First-principles data

At the r2SCAN level, NaFeS2 [I-42d, no. 122] (at the lattice parameters of AgFeS2) shows a maximum site-projected spin moment of 3.362 μB.

According to r2SCAN, Zn4S3Te [Pm, no. 6] has an enthalpy of formation of -0.8 eV/atom.

According to r²SCAN-L, Ga3Al3N5P [Pmm2, no. 25] ([010] axis strained uniaxially by -1%) has a reflectance R at λ = 589 nm of 18.59 %, an index of refraction at 589 nm of 2.513, an imaginary refractive index (589 nm) of 0.076, an index of refraction at 193 nm of 2.549 and an imaginary refractive index (193 nm) of 1.916.

According to BEEF-vdW, Rb3NbTe4 [I-43m, no. 217] has a calculated VBM–CBM gap of 1.1 eV.

According to HSE06, TaB3 [R-3m, no. 166] has a DOS within ~0.2 eV of EF of 0.051 states/eV per atom.

According to LDA, Ti4MoPt3 [P4/mmm, no. 123] has a DOS within ~0.2 eV of EF of 1.110 states/eV per atom.

According to BEEF-vdW, Pt5Zn3 [Pbam, no. 55] has a DOS within ~0.4 eV of EF of 0.561 states/eV per atom.

According to PBEsol, CeZnIn [P63/mmc, no. 194] has a spin polarisation of the electronic states near the Fermi level of 56.06 % and a maximum site-projected spin moment of 0.654 μB.

According to r2SCAN, zinc-blende aluminium arsenide has a CBM effective mass of 0.32 m0. Experimentally, it has an electron mass of 0.35 m_e (zincblende, X minimum).

According to PBEsol, BaAg2SbSi [I4mm, no. 107] (at the lattice parameters of BaAg2GeSi) has a DOS within ~0.2 eV of EF of 0.286 states/eV per atom.

At the PBEsol level, rock-salt nickelous oxide (remark: not the ground state) shows a calculated VBM–CBM gap of 0.0 eV. Experimentally, it has a band gap of 3.85 eV (p-type).

According to DD-r²SCANH, KP3O8 [C2/m, no. 12] has an E_onset (α = 10 μm⁻¹) of 10.70 eV, a reflectance R at λ = 589 nm of 4.080 %, an index of refraction at 589 nm of 1.506, an imaginary refractive index (589 nm) of 0.000, an index of refraction at 193 nm of 1.567 and an imaginary refractive index (193 nm) of 0.000.